compound	theory	remark	result
Ca$_3$SnO(100)/LaP(100) interface	r²SCAN+rVV10	-	work of interfacial separation 0.952 J m-2; minimum distance across the interface d$_{min}$ 2.42 Å; interface dipole potential -1.29 eV
film of Re$_3$Cr on a-Al$_2$O$_3$	r²SCAN	a learned potential made the glass	Φ$_m$,vac (separated metal slab) 4.34 eV; work of separation with slabs frozen at the interface geometry 2.54 J m-2
Pr$_2$O$_2$Se(01$\bar{1}$1)/CuInS$_2$(101) heterojunction	r²SCAN+rVV10 with HSE06 band edges	4f levels left out	ΔE$_v$ (Pr$_2$O$_2$Se relative to CuInS$_2$) -0.0188 eV; ΔE$_c$ (Pr$_2$O$_2$Se relative to CuInS$_2$) 1.80 eV
a-Al$_{0.6}$Be$_{0.4}$O$_{1.3}$ on GaN	dielectric-dependent PBE0	a learned potential made the glass	theoretical electronic band gap of the insulating layer 7.65 eV
PbZrO$_3$(100)/CuAlTe$_2$(110) interface, lattice match 2	r²SCAN+rVV10	-	work of interfacial separation 0.764 J m-2; minimum distance across the interface d$_{min}$ 1.76 Å; interface dipole potential -0.894 eV
P-3m1 Ba3MgNb2O9(01-11) on P-4m2 AlGaAs2(001) [zincblende (100)], fit 3	r²SCAN+rVV10 with HSE06 band edges	-	ΔE$_v$ (Ba$_3$MgNb$_2$O$_9$ relative to AlGaAs$_2$) -2.74 eV; ΔE$_c$ (Ba$_3$MgNb$_2$O$_9$ relative to AlGaAs$_2$) -0.230 eV
BaSe(100)/cubic ZrO$_2$(110) interface	r²SCAN+rVV10	-	work of interfacial separation 0.752 J m-2; minimum distance across the interface d$_{min}$ 2.56 Å; interface dipole potential 0.205 eV
Zn(0001) on a fluorite-structured SrF$_2$(111) substrate	r²SCAN+rVV10	-	interface spacing 2.63 Å